Calculated properties

We ran AM05 on MgSiPBi in I212121 and found that its lowest zone-center optical phonon frequency (negative if imaginary) is 44.64 cm-1.
When cubic Ti-V-Ru compound TiV₂Ru in F4̄3m (P = 3 GPa) is calculated with GGA-PBEsol (remark: without LO-TO splitting), the top zone-centre optical mode is 295 cm-1.